First-principles data

r²SCAN on r²SCAN+rVV10 geometries run on a free-standing (111) film of 6 cation layers cut from monoclinic (P21/c) Hf0.5Zr0.5O2, Hf and Zr in alternate planes, bare, doped with 2 La for Hf and 1 O vacancy per 49 Å² cell, dopants in the middle layers (remark: not checked against measurements) finished: solution energy (taking up hexagonal La2O3 and giving off monoclinic HfO2) = 0.810 eV per La, magnitude of the change on doping in the vacuum-level step = 0.52 eV
LDA on r²SCAN+rVV10 geometries run on wurtzite AlN (10-10) slab model (space group P63mc, 6 cation layers, no substrate), 3×2 cell, bare, 1 La_Al per 92 Å² cell, dopants in the middle layers (remark: not checked against measurements) finished: solution energy (taking up rock-salt LaN and giving off wurtzite AlN) = 2.563 eV per La, magnitude of the change on doping in the vacuum-level step = 0.11 eV